Calculated properties

r²SCAN gives Y3AlN (space group Cmcm) a magnetic moment of 0.00 Bohr magnetons per atom.
HSE gives LiBa₂AgP₂ (space group #187) a calculated minimum direct band gap of 1.39 eV and a bandgap calculated with spin–orbit coupling (SOC) of 1.12 eV.
r2SCAN+rVV10 gives BaZrAs₂ (space group #166) an interband contribution to ε2 at 3 eV of 8.6 and an interband contribution to ε2 at 5 eV of 9.9.
r2SCAN+rVV10 gives C₅H₈N₂O₄S (space group #14) an occupation n_2p per C atom of 2.8, an occupied C 2p band centre relative to the VBM of -5.27 eV, an occupation n_1s per H atom of 0.6, an occupied H 1s band centre relative to the VBM of -7.01 eV, an occupation n_2p per O atom of 4.9 and an occupied O 2p band centre relative to the VBM of -3.62 eV.
r2SCAN+U predicts that wolframite-type NiMoO4 (space group P2/c) has a stiffness coefficient c46 of 42.9 GPa.
r²SCAN gives Sr₂ZnSbO₆ (space group #87) a R(450 nm) of 4 %, a R(550 nm) of 2 %, a R(633 nm) of 2 % and a R(650 nm) of 4 %.
r²SCAN gives Hf4C2SbS (space group P-6m2) a bare Drude plasma energy of 3.93 eV, a smallest principal value of unscreened ħω_p of 2.19 eV, an energy of the lowest plasmon mode of 20.13 eV, a −ε′/ε″ (633 nm) of 0.29, an absorptance averaged over the solar spectrum in the opaque limit of 44 % and a visible transmittance T_vis at a film thickness of 10 nm of 34 %.
r2SCAN shifted to the HSE06 gap gives Sr₂YbTaO₆ (space group #14) a long-wavelength limit of the optical refractive index n∞ of 1.82, an ε∞ of 3.32, an optical constant n at 589 nm of 1.84, a Δn(λ → ∞) of 0.006, a birefringence at 589 nm of 0.006 and an Abbe number of 70.